Calculated properties

Within r2SCAN+rVV10 on rescaled rev-vdW-DF2 geometries, an F-atom adlayer on NiAl(110) (Al/Ni-terminated) (5.7 F atoms/nm²) (remark: the same calculation in rev-vdW-DF2 missed its lab check on pure metals) is found to have an average F adsorption energy referenced to gaseous HF less half a H₂ molecule, negative if exothermic of -1.16 eV.